[PBEsol ΔSCF on HSE06 geometries] fully strained Si0.5Ge0.5 epilayer on (001)-oriented silicon, Ge atom (bonded to 2 Si at 2.42 to 2.47 Å and 1 Ge at 2.45 Å; 2.1 Å from the defect's centre; 6.4 Å into the Si0.5Ge0.5 from the interface) at a Ge vacancy (charge -1; spin moment 1 μB; 7.8 Å into the Si0.5Ge0.5 from the interface) in a stack (remark: atoms' shifts narrowly missed their lab check; one small model of the interface): Ge 2p initial-state shift with respect to the average binding energy in the interior of the Si0.5Ge0.5 without the defect = -0.54 eV, screening contribution to the Ge 2p core-level shift, referenced to the average inside the Si0.5Ge0.5 without the defect = -0.20 eV